| formula | case | functional | remark | result |
|---|---|---|---|---|
| a-InGaZnO (In:Ga:Zn = 4:2:3) | O atom (neighbours Ga at 1.79 Å (which has 4 O), Zn at 2.03 Å (4 O), In at 2.06 Å (5 O); 2.32 Å from the defect) at an O vacancy (charge +2; the missing O was bonded to 2 In, 1 Ga and 1 Zn; nearest metals Ga at 2.1 Å, In at 2.4 Å, In at 2.5 Å, Zn at 2.7 Å and In at 3.0 Å) | LAK with a full core hole on r2SCAN geometries | such values missed their lab check; a learned potential made the glass | ΔE$_{onset}$ (O K-edge XAS, relative to the same atom without the defect) 0.47 eV; shift of the intensity-weighted mean energy of the O K-edge absorption vs. the same atom with the defect absent -0.24 eV |
| a-InGaZnO (In:Ga:Zn = 1:2:1) | O atom (neighbours Ga at 1.83 Å (which has 4 O), Ga at 1.89 Å (4 O), Zn at 1.92 Å (4 O); 2.41 Å from the defect) at an O vacancy (charge 0; the missing O was bonded to 3 Ga; nearest metals Ga at 1.5 Å, Ga at 1.7 Å, Ga at 2.6 Å, Ga at 3.4 Å and Zn at 3.4 Å) | r2SCAN with a full core hole | such values missed their lab check; a learned potential made the glass | ΔE$_{onset}$ (O K-edge XAS, relative to the same atom without the defect) 0.07 eV; shift of the intensity-weighted mean energy of the O K-edge absorption vs. the same atom with the defect absent -0.24 eV |
| a-InGaZnO (In:Ga:Zn = 2:1:2) | O atom (neighbours Zn at 1.88 Å (which has 3 O), Zn at 1.94 Å (4 O), In at 2.03 Å (6 O); 3.02 Å from the defect) at an O vacancy (charge 0; the missing O was bonded to 1 In and 3 Zn; nearest metals Zn at 1.5 Å, Zn at 1.6 Å, In at 2.0 Å, Zn at 3.1 Å and Ga at 3.6 Å) | r2SCAN with a full core hole | such values missed their lab check; a learned potential made the glass | ΔE$_{onset}$ (O K-edge XAS, relative to the same atom without the defect) -0.29 eV; shift of the intensity-weighted mean energy of the O K-edge absorption vs. the same atom with the defect absent 0.09 eV |
| amorphous InGaZnO$_4$ (a-InGaZnO$_4$) | O atom (of those within 4 Å) whose 1s level changes most at an O vacancy (charge +2) | LAK with a full core hole on r2SCAN geometries | such values missed their lab check; a learned potential made the glass; some sites include a lasting rearrangement of the glass | shift of the onset of the O K-edge absorption (relative to the same atom without the defect, mean over the 6 sites where it's bonded to 1 In, 1 Ga and 1 Zn) -0.21 eV; shift of the onset of the O K-edge absorption (relative to the same atom without the defect, mean over the 9 sites where it's bonded to 1 In, 1 Ga and 2 Zn) 0.06 eV; ΔE$_{onset}$ at the O K absorption edge (same atom, with defect minus without), mean over the 3 sites with 1 In + 2 Zn coordination -0.12 eV; mean O K-edge XAS centroid shift over 64 sites, relative to the same atom in the defect-free structure -0.12 eV; O K-edge absorption centroid shift relative to the same atom without the defect, minimum over 64 sites -0.77 eV; maximum signed shift among 64 sites of the O K-edge NEXAFS centroid from that of the same atom in the defect-free cell 0.62 eV |
| a-InGaZnO (In:Ga:Zn = 2:1:1) | O atom (neighbours Ga at 1.84 Å (which has 4 O), Zn at 2.01 Å (4 O), In at 2.10 Å (5 O); 2.46 Å from the defect) at an O vacancy (charge +2; the missing O was bonded to 2 In and 1 Zn; nearest metals In at 2.2 Å, Zn at 2.4 Å, In at 2.4 Å, In at 3.1 Å and Zn at 3.2 Å) | LAK with a full core hole on r2SCAN geometries | such values missed their lab check; a learned potential made the glass | ΔE$_{onset}$ (O K-edge XAS, relative to the same atom without the defect) -0.29 eV; shift of the intensity-weighted mean energy of the O K-edge absorption vs. the same atom with the defect absent -0.22 eV |
| a-InGaZnO (In:Ga:Zn = 1:3:2) | O atom (neighbours Ga at 1.94 Å (which has 4 O), Ga at 1.94 Å (4 O), Zn at 2.11 Å (4 O), In at 2.24 Å (5 O); 3.72 Å from the defect) at an O vacancy (charge +2; the missing O was bonded to 2 In, 1 Ga and 1 Zn; nearest metals Ga at 2.1 Å, In at 2.3 Å, Zn at 2.5 Å, In at 2.7 Å and Ga at 3.6 Å) | r2SCAN with a full core hole | such values missed their lab check; a learned potential made the glass; includes a lasting rearrangement of the glass | ΔE$_{onset}$ (O K-edge XAS, relative to the same atom without the defect) 0.73 eV; shift of the intensity-weighted mean energy of the O K-edge absorption vs. the same atom with the defect absent -0.05 eV |
| a-InGaZnO (In:Ga:Zn = 10:1:1) | O atom (neighbours In at 2.07 Å (which has 5 O), In at 2.10 Å (6 O), In at 2.13 Å (6 O); 2.88 Å from the defect) at an O vacancy (charge 0; the missing O was bonded to 3 In; nearest metals In at 1.9 Å, In at 2.0 Å, In at 2.3 Å, In at 3.5 Å and In at 3.8 Å) | LAK with a full core hole on r2SCAN geometries | such values missed their lab check; a learned potential made the glass; it may ionize in a larger cell | ΔE$_{onset}$ (O K-edge XAS, relative to the same atom without the defect) -0.57 eV; shift of the intensity-weighted mean energy of the O K-edge absorption vs. the same atom with the defect absent 0.07 eV |
| a-InGaZnO (In:Ga:Zn = 3:1:1) | O atom (of a hydroxyl; neighbours Ga at 1.94 Å (which has 4 O), Zn at 2.06 Å (4 O); H at 0.972 Å; 0.97 Å from the defect) at interstitial H (charge +1; as a hydroxyl; nearest metals Ga at 2.4 Å, Zn at 2.7 Å, Zn at 2.8 Å, Zn at 2.9 Å and Ga at 3.0 Å) | r2SCAN with a full core hole | such values missed their lab check; a learned potential made the glass | ΔE$_{onset}$ (O K-edge XAS, relative to the same atom without the defect) 1.72 eV; shift of the intensity-weighted mean energy of the O K-edge absorption vs. the same atom with the defect absent 0.93 eV |